First-principles data

r²SCAN gives BaBO$_{2}$Cl [P2$_{1}$, no. 4] a ρ of 3.75 g/cm³, an energy above the convex hull of competing phases of 6 meV/atom and a cohesive energy (E$_{coh}$) of 5.93 eV per atom.
GGA-PBE gives PbSnF$_{6}$ [R$\bar{3}$, no. 148] a ρ of 6.28 g/cm³, an energy above the convex hull of competing phases of -59 meV/atom and a cohesive energy (E$_{coh}$) of 4.05 eV per atom.
r²SCAN gives K4PbO4 [Cmcm] a ρ of 3.76 g/cm³, an energy above the convex hull of competing phases of 61 meV/atom and a cohesive energy (E$_{coh}$) of 3.30 eV per atom.
r2SCAN+rVV10 predicts that AlHSe [C2, no. 5] has a ρ of 3.50 g/cm³ and a cohesive energy (E$_{coh}$) of 3.50 eV per atom.
r²SCAN gives α-Bi2O3 [P21/c] (no spin) a ρ of 9.08 g/cm³ and a cohesive energy (E$_{coh}$) of 3.87 eV per atom. Experiment gives Bi2O3 (P21/c) a cohesive energy of 1735.6 kJ/mol (298.15 K, enthalpy of atomisation at 298 K). Experiment gives Bi2O3 (α (bismite), P21/c) a density of 9.371 g/cm³ (X-ray).
r²SCAN gives V$_{3}$Re$_{3}$FeSi [R3m, no. 160] a ρ of 12.64 g/cm³, a cohesive energy (E$_{coh}$) of 6.10 eV per atom and a N(E$_{F}$) of 0.318 per eV per atom.
r2SCAN+U predicts that K$_{6}$Lu$_{5}$VO$_{12}$ [R3m, no. 160] has a ρ of 6.17 g/cm³ and an energy above the convex hull of competing phases of 60 meV/atom.
r2SCAN+U predicts that LiAgFeF6 [C2] has a ρ of 4.06 g/cm³.